First-principles data

1. O2 on Ta(110), with oxygen at 1/4 ML: the mean of r²SCAN and BEEF-vdW O₂ dissociation barrier height 0.00 eV, dissociative ΔE_ads of O₂ -9.34 eV, work function before O₂ adsorption 4.60 eV
2. O₂ on (111)-oriented platinum with an oxygen adlayer of 1/2 monolayer: the mean of r²SCAN and BEEF-vdW O₂ dissociation barrier height 1.4 eV, dissociative ΔE_ads of O₂ 0.583 eV, work function before O₂ adsorption 6.11 eV
3. O₂ on Os(0001) precovered with 3/4 ML O under -2.2% strain: r²SCAN (VASP, free layers: 2, layers: 4) O₂ dissociation barrier height 0.84 eV, dissociative ΔE_ads of O₂ -2.18 eV, work function before O₂ adsorption 6.09 eV
4. O₂ on O-precovered 1 ML Zn/Re(0001) (1/4 ML O, -2.5% strain): PET-MAD (a learned potential, free layers: 2, layers: 4) O₂ dissociation barrier height 0.00 eV, dissociative ΔE_ads of O₂ -5.81 eV
5. O₂/Ru(0001) (strain ε = +2%, θ_O = 3/8 ML, O neighboring the pair): the mean of r²SCAN and BEEF-vdW O₂ dissociation barrier height 0.00 eV, dissociative ΔE_ads of O₂ -3.93 eV, work function before O₂ adsorption 5.63 eV
6. O₂ on an O-precovered, Pt(111)-supported Rh monolayer (3/8 ML O, remote from the pair): BEEF-vdW (Quantum ESPRESSO) O₂ dissociation barrier height 0.00 eV, dissociative ΔE_ads of O₂ -3.13 eV, work function before O₂ adsorption 6.15 eV
7. O₂ on a Cu monolayer on Ni(111) with 1/4 ML of preadsorbed O: the mean of r²SCAN and BEEF-vdW O₂ dissociation barrier height 0.51 eV, dissociative ΔE_ads of O₂ 0.325 eV, work function before O₂ adsorption 6.19 eV
8. O₂ on O-precovered 1 ML Re/Os(0001) (3/4 ML O, -4.2% strain): r²SCAN (VASP) O₂ dissociation barrier height 0.48 eV, dissociative ΔE_ads of O₂ -5.12 eV, work function before O₂ adsorption 6.33 eV